At the DFT (r2SCAN) level, MoN2W (space group #164) (remark: doubtful: it includes the strain energy of another functional's geometry) shows a formation energy of -0.40 eV/atom.
According to DFT-PBEsol, Mg2SSe (space group #156) has a volume of 24.3 Å³/atom.
At the optB88-vdW level, trisodium arsenide (space group #225) (-1.5% strain applied along the [110] axis) shows an energy relative to the unstrained cell of 0.472 meV/atom and a uniaxial stress, positive in tension of -0.464 GPa.
According to WC, CGe3Nb2Si2 (space group #42) has a density of states at the Fermi level of 0.633 states/eV per atom.